monoclinic La2NiGa (P21/m) was studied in r2SCAN meta-GGA, where its imaginary part of the interband dielectric function at 3 eV equals 13 and its imaginary part of the interband dielectric function at 5 eV equals 6.1. Within r2SCAN meta-GGA, orthorhombic Ti2PdAu2 (Cmcm) is found to have a density of states at the Fermi energy of 0.55 per eV per atom. Within r2SCAN+rVV10, Ga2Te5 (Cmc21) is found to have an average Ga Bader charge of 0.69 e and an average Te Bader charge of -0.27 e. tetragonal Cu12Ga3Al (P4/mmm) was studied in r2SCAN meta-GGA, where its number of 3d electrons per copper atom in filled states equals 9.7, its occupied Cu 3d band centre relative to EF equals -3.46 eV, its number of 4s electrons per gallium atom in filled states equals 1.3, its occupied Ga 4s band centre relative to EF equals -7.21 eV, its number of 4p electrons per gallium atom in filled states equals 2.8 and its occupied Ga 4p band centre relative to EF equals -4.13 eV. trigonal Pd7Au2 (P-31m) was studied in r2SCAN meta-GGA, where its enthalpy of formation equals -0.03 eV per atom. monoclinic RhPt3Ge4 (Pm) was studied in r2SCAN meta-GGA, where its Rh-4d N(EF) per eV per Rh atom equals 0.42, its Pt-5d N(EF) per eV per Pt atom equals 0.23, its Ge-4s N(EF) per eV per Ge atom equals 0.066 and its Ge-4p N(EF) per eV per Ge atom equals 0.16. tetragonal CaCoFeF6 (P42nm) was studied in r2SCAN+U, where its VBM offset between the two spin channels equals 1.28 eV and its energy of the other spin channel's band edge above the conduction band minimum equals 0.66 eV. Within r2SCAN meta-GGA, triclinic Rb2Pb4O7 (P-1) is found to have a calculated Eg (direct) of 1.46 eV and a calculated band gap with SOC of 1.38 eV. Within r2SCAN meta-GGA, monoclinic BaMg11Au (C2/m) is found to have a Ba-5d N(EF) per eV per Ba atom of 1.35 and an Au-5d N(EF) per eV per Au atom of 0.050. Within r2SCAN meta-GGA, monoclinic PdRh2Te4 (C2/m) is found to have an EFG tensor eigenvalue Vzz for Pd of -4.98 ×10²¹ V/m², an asymmetry parameter of the electric field gradient at Pd of 0.26, an unsigned quadrupole coupling constant (QCC) of Pd of 79.4 MHz, a highest-frequency Pd NQR line of 23.5 MHz, an EFG tensor eigenvalue Vzz for Rh of 1.65 ×10²¹ V/m² and an asymmetry parameter of the electric field gradient at Rh of 0.35. monoclinic Sr2Mn2P2N (C2/m) was studied in r2SCAN meta-GGA, where its unsigned quadrupole coupling constant (QCC) of Mn equals 42.5 MHz, its highest-frequency Mn NQR line equals 12.1 MHz, its EFG tensor eigenvalue Vzz for P equals -1.40 ×10²¹ V/m², its asymmetry parameter of the electric field gradient at P equals 0.08, its EFG tensor eigenvalue Vzz for N equals -1.06 ×10²¹ V/m² and its asymmetry parameter of the electric field gradient at N equals 0.40. Within r2SCAN+rVV10, CuRe2O8 (P-1) is found to have a hole effective mass parallel to the layers of 4.0 m₀, a DOS effective mass m*_DOS (holes) of 3.9 m₀, a valence band effective density of states Nv at 300 K of 1.9e+20 per cm³, a splitting between the top valence band and the next same-spin band of 0.87 eV and a separation of the valence-band edges of the two spin channels of 0.61 eV. Hf3TiSe8 (R-3m) was studied in r2SCAN+rVV10, where its cell volume per atom equals 25.1 Å3/atom. Within r2SCAN shifted to the HSE06 gap, rhombohedral Mg2InCr3S8 (R-3m) is found to have a calculated absorption threshold measured from the band-gap energy of 0.11 eV, an optical absorption edge at 10 μm⁻¹ (direct transitions only) of 2.95 eV, an α_dir(589 nm) of 0.00 per μm and a photovoltaic efficiency limit of a 0.5 μm film from direct optical transitions of 6.9 %. Within r2SCAN meta-GGA, rhombohedral YMg2Ag2Sn2 (R-3m) is found to have a resistivity–mean free path product along the worst axis of 22.4 ×10⁻¹⁶ Ω m². triclinic KTlFe2Br8 (P-1) was studied in r2SCAN+U+rVV10, where its calculated band-gap energy equals 2.15 eV.